Computed values

SevenNet-l3i5 (machine-learned potential) predicts that Sc3Ag2Si4 in C2/m, No. 12 has a bulk modulus of 92 GPa.

PET-OMAD-S (machine-learned potential) gives Mg3ZnSTeSe2 in Amm2 a bulk modulus of 47 GPa.

Experimentally, unstrained ZrMo2 (C15, Fd-3m) has a bulk modulus of 200.4 GPa (sample with 5% Mo second phase, 0.7% porosity, ultrasonic velocities). r2SCAN gives ZrMo2 in Fd-3m, No. 227 (at the lattice parameters of ZrCo2) a bulk modulus of 548 GPa.

PET-OMat-S (machine-learned potential) gives MgIn2SiN4 in I-42m, No. 121 a bulk modulus of 140 GPa.

r2SCAN predicts that Cu2HgGeSeS2Te in Cm, No. 8 (at the lattice parameters of Cu2HgSiSeS2Te) has a bulk modulus of 72 GPa.

PET-OMat-S (machine-learned potential) predicts that CdPb2SnS4 in C2/m, No. 12 (at the lattice parameters of MgPb2SnS4) has a bulk modulus of 62 GPa.

PBEsol gives Mo2NbGe2 in P4/mbm a bulk modulus of 209 GPa.

r²SCAN+D3(BJ) gives C10H6N2Se2 in P-1, No. 2 a bulk modulus of 12 GPa.

MACE-MPA-0 (machine-learned potential) gives Ni4Al5 in P-1, No. 2 a bulk modulus of 140 GPa.

PET-OMat-S (machine-learned potential) gives ScCuPb in P63mc, No. 186 a bulk modulus of 76 GPa.

MACE-MPA-0 (machine-learned potential) gives Y6Cu4AgAu in I4/mmm, No. 139 a bulk modulus of 71 GPa.

r2SCAN gives Nb3W2 in C2/m, No. 12 (at the lattice parameters of V3W2) a bulk modulus of 428 GPa.

PBEsol predicts that Rb4HgP2 in R-3m has a bulk modulus of 16 GPa.

MACE-MPA-0 (machine-learned potential) gives MgScAlHfO6 in R3, No. 146 a bulk modulus of 167 GPa.

MACE-MPA-0 (machine-learned potential) gives K2Hf2O5 in C2/m, No. 12 a bulk modulus of 49 GPa.

EAM (force field) gives Fe3Co4Pd3 in P3m1, No. 156 a bulk modulus of 153 GPa.